At the HSE06 hybrid DFT level, the Ga_{Si}-Li_{i} associate in diamond cubic Si (Fd-3m) (remark: shallow levels aren't counted) shows an only stable charge state of 0 e.